PBE run on HfTiC (space group R3m), P substituting for C, under +0.5% of biaxial strain in the (0001) plane, 8.33% P finished: unit-cell parameter a = 3.215 Å, c = 15.13 Å, doped-site bond distance d_avg, averaged over the 6 nearest neighbours = 2.424 Å, relative change in volume per atom = 0.716 %
PBEsol+D3(BJ) run on SiGeO₄ (space group Cmmm, no. 65), neutral missing Ge atom, 24-atom supercell at -2.25% (001) epitaxial strain ({001} in tetragonal indexing), pure-element chemical potentials (remark: doubtful: it includes the strain energy of another functional's geometry) finished: ΔEf = 11.57 eV
PBEsol run on vanadium(III) chloride (VCl₃), Mg at the vanadium position in a sheet, Mg doping level: 25% (remark: doubtful) finished: density of states N(E) averaged over approximately EF ± 0.4 eV = 0.657 states/eV per atom, degree of spin polarisation around EF = 100 %
SCAN run on SnSiGe4C6 (space group Cm) finished: average electron effective mass = 0.32 m_0
PBE run on MnCd₂S₃ (space group P3m1, no. 156), P at the S position (next to 3 Cd and 1 Mn), 1 out of 12 (remark: not the ground state) finished: calculated largest gap near EF = 0.473 eV, calculated energy separation between the highest filled and lowest empty states = 0.000 eV
PBE0@PBE run on B3Sb2As (space group Imm2) finished: calculated lowest direct band-gap energy E_dir = 2.554 eV
PBE run on NbLiS₃ (space group R3c, no. 161), (11-20) surface plane, film thickness 6.3 Å finished: ionization potential (IP) = 6.11 eV
PBE run on germanium diiodide (GeI₂), neutral I-on-Ge antisite defect in a sheet, 36-atom simulation cell finished: thickness between the outermost atoms = 3.769 Å, average outward breathing displacement of the defect's nearest neighbours = 0.344 Å, maximum displacement of a host atom from its unrelaxed position = 0.353 Å
HSE06@PBE run on 2H-silicon carbide finished: calculated band gap Eg = 3.21 eV [experiment: band gap = 3.2 eV (2H)]
SCAN run on TiAl₂ (space group Fm-3m, no. 225), (111) surface plane, film thickness 17.8 Å finished: work function Φ = 4.55 eV
MACE-MPA-0 (machine-learned potential) run on In4AlP3As2 (space group Cm) finished: G_Hill = 27.63 GPa, polycrystalline Young's modulus (Hill) = 72.83 GPa
HSE06 run on GeBiSbTe₄, two-dimensional structure (remark: doubtful) finished: conduction band minimum below the vacuum level = 4.13 eV
LDA run on Cd₄Se₃Te (space group Cm, no. 8), S at the Se position (site 2 of 3), 1 out of 12 (remark: doubtful: it includes the strain energy of another functional's geometry) finished: substitution energy E_sub = -0.20 eV
PBE run on Ga₅P₂As₂Sb (space group Cm, no. 8), Fe at the Ga position (next to 3 P and 1 Sb), 1 out of 15 finished: unit-cell parameter a = 6.982 Å, lattice parameter b = 4.032 Å, c = 16.81 Å, doped-site bond distance d_avg, averaged over the 4 nearest neighbours = 2.410 Å, relative change in volume per atom = -1.334 %
MACE-MPA-0 (machine-learned potential) run on ThTc2Si2 (space group I4/mmm), Sn substituting for Si, under +1.6% of biaxial strain in the (001) plane (on the ordered crystal's own axes), 1 in 10 finished: substitution energy E_sub = 1.73 eV
PW91 run on WCu (space group P4/mmm) finished: density of states N(E) averaged over approximately EF ± 0.2 eV = 0.799 states/eV per atom, ⟨vF⟩ = 4.857 10⁵ m/s
WC run on NiVSi (space group F-43m, no. 216), (110) surface plane, film thickness 3.9 Å finished: magnetic moment per atom = 0.33 Bohr magnetons per atom
PET-OMat-S (machine-learned potential) run on InAl₅Ga₆As₃Sb₉ (space group Cm, no. 8) finished: volume per atom = 28.9 Å3/atom
PBE run on InAl₃Sc₂N₆ (space group Cm, no. 8) finished: average electron effective mass = 0.54 m_0
PET-OMat-S (machine-learned potential) run on Li₂ClI (space group R-3m, no. 166), (11-20) surface plane, film thickness 6.0 Å finished: γ_surf = 0.19 J/m^2
HSE06@PBE run on HZO (HfZrO₄) (space group Pc, no. 7), (010) surface plane, film thickness 10.5 Å finished: calculated band gap Eg = 5.87 eV
PBEsol run on Pt₂GeSi (space group Pmn2₁, no. 31), (100) surface plane, film thickness 5.5 Å finished: γ_surf = 1.53 J/m^2
PBEsol run on nickel monosilicide (NiSi) (space group Pmmn, no. 59), (010) surface plane, film thickness 6.5 Å finished: average nearest-neighbor distance = 2.299 Å, vertical distance between the film's topmost and bottommost nuclei = 4.826 Å, minimum nearest-neighbour distance = 2.261 Å
PET-OMat-S (machine-learned potential) run on Fe₆LiSi₄ (space group R-3m, no. 166) finished: elastic stiffness constant C44 = 56.01 GPa, ω_max(Γ) of the simulation cell = 495.4 cm⁻¹